Computed values

Crystal; Symmetry; System; Functional; Remark; Substitution energy [eV]
GeSi₁₅; Amm2; B_{Si} center (site 4 of 8), 1 in 30; DFT-r2SCAN; doubtful: it includes the strain energy of another functional's geometry; 0.92
Pd₆GeSi₂; P31m; Al_{Si} center, 1 in 6; DFT-PBEsol; -; -0.26
orthorhombic dicalcium silicide; Pnma; Co_{Ca} center (4-fold site), 1 in 16; revPBE; doubtful: it includes the strain energy of another functional's geometry; 1.99
yttrium disilicide; P6/mmm; In_{Si} center, 1 in 16; DFT-PBEsol; -; 0.61